## Lu2Mn3Ru (P63/mmc)
r2SCAN results
density: 9.66 g/cm³
crystal binding energy relative to isolated atoms: 4.37 eV/atom
density of states at the Fermi level: 0.945 per eV per atom

## Ba2CdSb2 (Cmc21)
HSE06 results
net magnetization: 0.0 μ_B/atom

## Gd2Au2In (P4/mbm)
r2SCAN results
density: 11.39 g/cm³
energy relative to the most stable decomposition products: -11 meV/atom
crystal binding energy relative to isolated atoms: 4.31 eV/atom
density of states at the Fermi level: 0.51 per eV per atom

## LaO2 (Pa-3)
PBE results
volume per atom: 17 Å^3/atom

## BaPdF4 (I4/mcm)
r2SCAN results
E_f: -2.8 eV/atom

## Ti2TaTc2 (I4mm)
r2SCAN+rVV10 results
density: 10.20 g/cm³
crystal binding energy relative to isolated atoms: 6.76 eV/atom
density of states at the Fermi level: 0.878 per eV per atom

## awaruite (FeNi3)
PBE results
density: 8.65 g/cm³
energy relative to the most stable decomposition products: -56 meV/atom
crystal binding energy relative to isolated atoms: 4.89 eV/atom
density of states at the Fermi level: 0.80 per eV per atom

## Na8Fe3S8 (C2)
r2SCAN results
density: 2.48 g/cm³
energy relative to the most stable decomposition products: 15 meV/atom
crystal binding energy relative to isolated atoms: 3.52 eV/atom

## NiCo2Se2 (I4/mmm)
r2SCAN results
site magnetic moment (max.): 1.96 Bohr magnetons
magnetization: 0.58 T
modulus of the electron spin polarization P(EF): 56 %
energy gain of the FM state over the most stable alternative spin configuration: 4.9 meV per magnetic atom

## InReO4F2 (P-1)
HSE06 results
calculated band gap: 5.1 eV

## CsPaS3 (R-3m)
r2SCAN+rVV10 results
volume per atom: 32 Å^3/atom

## RbMgSeBr (Pca21)
r2SCAN results
net magnetization: 0.0 μ_B/atom

## VF2 (P42/mnm)
r2SCAN+U+rVV10 fit to orders, mean field results
Néel temperature in the mean-field approximation from a fit to the energies of magnetic configurations: 30 K

## Li2Cu2HfS4 (R-3m)
r2SCAN results
volume per atom: 17 Å^3/atom

## PbRuO3 (Imma)
r2SCAN results
density: 9.56 g/cm³
energy relative to the most stable decomposition products: 101 meV/atom
crystal binding energy relative to isolated atoms: 4.66 eV/atom
density of states at the Fermi level: 0.30 per eV per atom

## Eu2HF3 (P-62m)
r2SCAN results
volume per atom: 15 Å^3/atom